DFT results

We ran LAK on r²SCAN geometries on P63mc GaN containing 2.7×10²¹ cm⁻³ of B_Ga substitutional defects (6.25% of Ga sites) (periodic array of neutral dopants, at the undoped r2SCAN lattice, no spin-orbit coupling) (remark: not checked against measurements) and found that its ΔEV on doping (host-core aligned) is 0.045 eV, its Bloch spectral weight of the VB edge is 94 %, its projection of the VBM state onto B is 0.1 %, its host-core-aligned shift of the conduction band minimum (CBM) with doping is -0.130 eV, its fraction of spectral weight preserved at the conduction band edge is 94 % and its B-projected weight of the conduction-band edge is 3.6 %.
When Sc-doped InP (F-43m, 3.1×10²⁰ cm⁻³, 1.56% of In sites substituted) (periodic array of neutral dopants, at the undoped r2SCAN+rVV10 lattice, no spin-orbit coupling) is calculated with LAK on r²SCAN geometries (remark: not checked against measurements), the ΔEV on doping (host-core aligned) is -0.029 eV, the Bloch spectral weight of the VB edge is 97 %, the projection of the VBM state onto Sc is 1.0 %, the host-core-aligned shift of the conduction band minimum (CBM) with doping is 0.029 eV, the fraction of spectral weight preserved at the conduction band edge is 98 % and the Sc-projected weight of the conduction-band edge is 0.1 %.
We ran HSE06 on r²SCAN geometries on P63mc GaN containing 2.7×10²¹ cm⁻³ of Al_Ga substitutional defects (6.25% of Ga sites) (periodic array of neutral dopants, at the undoped r2SCAN lattice, no spin-orbit coupling) (remark: not checked against measurements) and found that its ΔEV on doping (host-core aligned) is -0.039 eV, its Bloch spectral weight of the VB edge is 97 %, its projection of the VBM state onto Al is 0.5 %, its host-core-aligned shift of the conduction band minimum (CBM) with doping is 0.050 eV, its fraction of spectral weight preserved at the conduction band edge is 100 % and its Al-projected weight of the conduction-band edge is 1.1 %.
We ran LAK on r²SCAN geometries on substitutionally Ce-doped Zn2SnO4 (P4122) (25% of Sn sites, 3.1×10²¹ cm⁻³) (periodic array of neutral dopants, at the undoped r2SCAN lattice, no spin-orbit coupling) (remark: not checked against measurements) and found that its ΔEV on doping (host-core aligned) is 0.000 eV, its Bloch spectral weight of the VB edge is 94 %, its projection of the VBM state onto Ce is 0.9 %, its host-core-aligned shift of the conduction band minimum (CBM) with doping is 0.330 eV, its fraction of spectral weight preserved at the conduction band edge is 68 % and its Ce-projected weight of the conduction-band edge is 15 %.
When MgZnO2 in space group Pmc2₁ with 3.12% Ge substitution on the Zn sublattice, 6.6×10²⁰ cm⁻³ (ordered alloy, periodic array of neutral dopants, at the undoped r2SCAN lattice, site symmetry m, no spin-orbit coupling) is calculated with TASK on r²SCAN geometries (remark: not checked against measurements; another form is close in energy, and other methods may prefer it), the ΔEV on doping (host-core aligned) is 0.000 eV, the Bloch spectral weight of the VB edge is 91 %, the projection of the VBM state onto Ge is 0.0 %, the host-core-aligned shift of the conduction band minimum (CBM) with doping is 0.162 eV, the fraction of spectral weight preserved at the conduction band edge is 88 % and the Ge-projected weight of the conduction-band edge is 3.5 %.
When Ge-doped AlAs (F-43m, 6.8×10²⁰ cm⁻³, 3.12% of As sites substituted) (periodic array of neutral dopants, at the undoped r2SCAN lattice, no spin-orbit coupling) is calculated with HSE06 on r²SCAN geometries (remark: not checked against measurements), the ΔEV on doping (host-core aligned) is 0.199 eV, the Bloch spectral weight of the VB edge is 75 %, the projection of the VBM state onto Ge is 14 %, the host-core-aligned shift of the conduction band minimum (CBM) with doping is 0.036 eV, the fraction of spectral weight preserved at the conduction band edge is 99 % and the Ge-projected weight of the conduction-band edge is 1.1 %.
When F-doped 2H-WSe2 (P63/mmc) with 2.08% of Se sites substituted (6.7×10²⁰ cm⁻³) (bulk layered crystal, periodic array of neutral dopants, at the undoped r2SCAN+rVV10 lattice, site symmetry m, no spin-orbit coupling) is calculated with r²SCAN on r²SCAN+rVV10 geometries (remark: not checked against measurements; another form is close in energy, and other methods may prefer it), the ΔEV on doping (host-core aligned) is -0.005 eV, the Bloch spectral weight of the VB edge is 98 %, the projection of the VBM state onto F is 0.2 %, the spin splitting at the top of the valence band (E_minority − E_majority) is 0.015 eV, the host-core-aligned shift of the conduction band minimum (CBM) with doping is 0.008 eV and the fraction of spectral weight preserved at the conduction band edge is 93 %.
When Si3Ge (P-4m2) doped with vanadium to 7.5×10²⁰ cm⁻³ (2.08% of the silicon sites) (ordered alloy, periodic array of neutral dopants, site beside 2 Si and 2 Ge, at the undoped r2SCAN lattice, site symmetry mm2, no spin-orbit coupling) is calculated with HSE06 on r²SCAN geometries (remark: not checked against measurements; another form is close in energy, and other methods may prefer it), the ΔEV on doping (host-core aligned) is -0.163 eV, the Bloch spectral weight of the VB edge is 79 %, the projection of the VBM state onto V is 10 %, the spin splitting at the top of the valence band (E_minority − E_majority) is 0.166 eV, the host-core-aligned shift of the conduction band minimum (CBM) with doping is 0.064 eV and the fraction of spectral weight preserved at the conduction band edge is 87 %.
We ran TASK on r²SCAN geometries on Ti-doped InP (F-43m, 6.1×10²⁰ cm⁻³, 3.12% of In sites substituted) (periodic array of neutral dopants, at the undoped r2SCAN+rVV10 lattice, site symmetry -42m, no spin-orbit coupling) (remark: not checked against measurements; another form is close in energy, and other methods may prefer it) and found that its ΔEV on doping (host-core aligned) is -0.091 eV, its Bloch spectral weight of the VB edge is 91 %, its projection of the VBM state onto Ti is 2.8 %, its spin splitting at the top of the valence band (E_minority − E_majority) is 0.021 eV, its host-core-aligned shift of the conduction band minimum (CBM) with doping is 0.058 eV and its fraction of spectral weight preserved at the conduction band edge is 95 %.
When BAs (F-43m) with Be on 3.12% of the B sites (1.1×10²¹ cm⁻³) (periodic array of neutral dopants, at the undoped r2SCAN lattice, no spin-orbit coupling) is calculated with TASK on r²SCAN geometries (remark: not checked against measurements), the ΔEV on doping (host-core aligned) is 0.136 eV, the Bloch spectral weight of the VB edge is 97 %, the projection of the VBM state onto Be is 2.0 %, the host-core-aligned shift of the conduction band minimum (CBM) with doping is 0.084 eV, the fraction of spectral weight preserved at the conduction band edge is 98 % and the Be-projected weight of the conduction-band edge is 0.7 %.
We ran DFT-r2SCAN on P-doped ZnTe (F-43m, 5.6×10²⁰ cm⁻³, 3.12% of Te sites substituted) (periodic array of neutral dopants, at the undoped r2SCAN+rVV10 lattice, no spin-orbit coupling) (remark: not checked against measurements) and found that its ΔEV on doping (host-core aligned) is 0.043 eV, its Bloch spectral weight of the VB edge is 98 %, its projection of the VBM state onto P is 2.8 %, its host-core-aligned shift of the conduction band minimum (CBM) with doping is 0.009 eV, its fraction of spectral weight preserved at the conduction band edge is 99 % and its P-projected weight of the conduction-band edge is 2.0 %.
We ran LAK on r²SCAN geometries on SiGe (F-43m) with O on 6.25% of the Si sites (1.5×10²¹ cm⁻³) (ordered alloy, periodic array of neutral dopants, at the undoped r2SCAN lattice, site symmetry mm2, no spin-orbit coupling) (remark: not checked against measurements; the host is distorted throughout the cell; another form is close in energy, and other methods may prefer it) and found that its ΔEV on doping (host-core aligned) is -0.173 eV, its Bloch spectral weight of the VB edge is 72 %, its projection of the VBM state onto O is 3.0 %, its host-core-aligned shift of the conduction band minimum (CBM) with doping is 0.304 eV, its fraction of spectral weight preserved at the conduction band edge is 78 % and its O-projected weight of the conduction-band edge is 2.8 %.